Computed values

1. SiC [No. 216], (111) coherent twin boundary, rotation twin, repeat distance 35 Å along the normal: HSE06 on r2SCAN geometries (remark: not checked against measurements) computed band gap without the fault 2.226 eV